Calculations on Na3O4F [I4/mmm] with HSEsol yield a frequency of the lowest Γ-point optical mode (negative values denote imaginary frequencies) of -83.12 1/cm.
With rev-vdW-DF2, we obtain for PtN2O2 [R-3m] a V/N of 13.7 Å3/atom.
Calculations on ZnCdO2 [P4/mmm] with LDA yield a V/N of 11.2 Å3/atom.
With r²SCAN, we obtain for CuSc2InN [P4/mmm] a DOS near EF (about ±0.2 eV) of 0.431 states/eV per atom, an in-plane Drude plasma frequency of 4.534 eV, an orientation-averaged ρλ product of 14.48 10⁻¹⁶ Ω m² and an in-plane ρλ product of 14.36 10⁻¹⁶ Ω m².